[PBE+D3(BJ)] rock-salt AlAs, (001) face, d_slab = 15.9 Å (remark: doubtful: it includes the strain energy of another functional's geometry): surface energy = 0.74 J/m²
[DFT (PBE)] Nb2CN (R-3m), (11-20) surface, 6.3 Å film (remark: doubtful: it includes the strain energy of another functional's geometry): surface energy = 2.62 J/m²
[DFT (PBE)] wurtzite GaSb, (10-10) face, d_slab = 15.2 Å: mean distance to the nearest neighbour = 2.667 Å, distance between the film's outermost nuclei = 13.23 Å, shortest distance between two atoms = 2.609 Å
[hybrid DFT (HSE06)] MgV2O6 (C2/m): calculated band gap = 4.02 eV